La2S2Se in R-3m
functional: r²SCAN+D3(BJ)
hole mass (harmonic mean over directions): 1.063 m_e
shear modulus (Hill average): 11.23 GPa
Young's modulus (Hill average): 29.77 GPa
elastic constant C11: 84.01 GPa
elastic constant C12: 31.12 GPa

ordered Ti0.5Zr0.5O2 in C2/m, +1.5% [001] uniaxial strain
functional: v2-sregTM
hole mass (harmonic mean over directions): 2.415 m_e

Ga3AlSe2S2 in P3m1, +1.2% [1-100] uniaxial strain
functional: r²SCAN+D3(BJ)
hole mass (harmonic mean over directions): 0.453 m_e
energy relative to the unstrained cell: 0.961 meV/atom
uniaxial stress, positive in tension: 1.220 GPa

K4ZnAsP in R3m
functional: SCAN
remark: doubtful
hole mass (harmonic mean over directions): 2.424 m_e

Fr2KInCl6 in Fm-3m
functional: SCAN
remark: doubtful
hole mass (harmonic mean over directions): 2.288 m_e

Mg3Sc2O6 in R3m
functional: r2SCAN
hole mass (harmonic mean over directions): 1.412 m_e
shear modulus (Hill average): 61.19 GPa
Young's modulus (Hill average): 160.8 GPa
elastic constant C11: 244.4 GPa
elastic constant C12: 138.2 GPa

C7BrF4N in Pna21, at 3 GPa
functional: r²SCAN+D3(BJ)+SOC
hole mass (harmonic mean over directions): 1.967 m_e

Sr2AuAsO6 in C2/m
functional: PBEsol
hole mass (harmonic mean over directions): 2.943 m_e

Ge2H12B2N2 in P21/c, at 1 GPa
functional: LDA
hole mass (harmonic mean over directions): 1.325 m_e

CS2 (carbon disulphide) in Pa-3
functional: r²SCAN+rVV10
hole mass (harmonic mean over directions): 1.587 m_e

delafossite copper indium oxide in R-3m, [0001]–[11-20] shear strain: +1.12%
functional: r²SCAN+rVV10
remark: doubtful
hole mass (harmonic mean over directions): 3.130 m_e

SnO2 in Fd-3m, +4.5% shear strain between [110] and [001]
functional: r2SCAN
remark: doubtful
hole mass (harmonic mean over directions): 3.247 m_e